Simulation summary

Within r2SCAN, Rb$_{2}$Sb$_{2}$SSe$_{3}$ (No. 1) is found to have a K$_{0}$ of 14 GPa.

Sr5Ag (P4/mmm) (+1% biaxial strain in the (100) plane) was studied in LDA, where its cell volume per atom equals 39.9 Å³ per atom.

Within r2SCAN, Ga4Al3InAs6Sb2 (Cm) (-1.2% uniaxial strain along [100]) is found to have an effective mass of electrons of 0.08 m0.

Within HSE06, In$_{3}$Ag$_{2}$Co$_{2}$Sb$_{3}$ (No. 156) (at 8 gigapascals) is found to have a calculated VBM–CBM gap of 0.00 eV.

MnPt$_{7}$ (No. 139) was studied in SOGGA11 (remark: doubtful: it includes the strain energy of another functional's geometry), where its E$_{f}$ equals -0.20 eV atom⁻¹.

Sc$_{2}$AuTl (No. 123) was studied in LDA, where its calculated VBM–CBM gap equals 0.00 eV.

In$_{2}$SnGeGa$_{2}$Se$_{6}$ (No. 38) (+1.5% (001) biaxial strain) was studied in HSE06, where its calculated VBM–CBM gap equals 0.00 eV.

Within PBEsol, Ag$_{3}$HfH$_{7}$ (No. 42) is found to have a mass per unit volume of 8.817 g/cm³, a mean nearest-neighbor separation of 1.915 Å, a lattice parameter a of 6.000 Å, a b of 6.333 Å, a lattice parameter c of 10.09 Å and a H-site bond distance averaged over the first neighbor shell of 1.925 Å.

KAgO$_{2}$ (No. 63) was studied in HSE06, where its calculated smallest valence-to-conduction band gap at the same k-point equals 3.152 eV and its structural energy difference relative to the Pmmm form equals -27.30 meV atom⁻¹.

Within LC-ωPBE, PbTiAs$_{2}$O$_{8}$ (No. 12) is found to have a calculated VBM–CBM gap of 9.14 eV.

Within PBEsol, CaZrSO$_{6}$ (No. 149) is found to have an effective mass of electrons of 0.58 m0.

Within r2SCAN, LaTaO4 (Cmc21) (+3% uniaxial strain along [100], other dimensions held) is found to have a mean nearest-neighbor separation of 2.035 Å, a shortest bond length from Ta to its first coordination sphere of 1.910 Å and a d$_{max}$ from Ta to its first coordination shell of 2.081 Å.

RaBi$_{2}$O$_{6}$ (No. 162) (constrained to the RaSb$_{2}$O$_{6}$ lattice) was studied in r2SCAN, where its calculated smallest valence-to-conduction band gap at the same k-point equals 2.536 eV.

Y2Ni4AlSi3 (P-4m2) (+1.6% biaxial strain in the (001) plane, other dimensions held) was studied in r2SCAN, where its strain energy per atom equals 6.989 meV atom⁻¹ and its mean in-plane stress σ$_{∥}$ (positive = tensile) equals 4.688 GPa.

YSc3Ru6Ni2 (R3m) was studied in PET-OMat-S (machine-learned potential), where its cell volume per atom equals 16.1 Å³ per atom.

VCr$_{2}$Mn$_{3}$ (No. 123) was studied in MACE-MPA-0 (machine-learned potential), where its C44 equals 82.19 GPa, its Hill-averaged Poisson ratio equals 0.260, its longitudinal acoustic velocity (polycrystalline average) equals 5.897 km/s, its v$_{t}$ (polycrystal) equals 3.357 km/s and its Debye temperature (elastic) equals 488.0 K.